First-principles data

mBEEF predicts that Sc₃HfGa₂C₂ (P3m1) has a calculated energy band gap of 0.00 eV.
N12 gives HfCu₂ (P6/mmm) (remark: without LO-TO splitting) a highest phonon wavenumber at q = 0 (without LO–TO splitting) of 243 cm-1.
r²SCAN gives CdMgZnSSe₂ (Cc) an ε(0) of 8.4.
r2SCAN+D3(BJ)-ATM predicts that MgCd₂Zn₃Te₆ (Cm) has a volume of 31.1 Å³ per atom.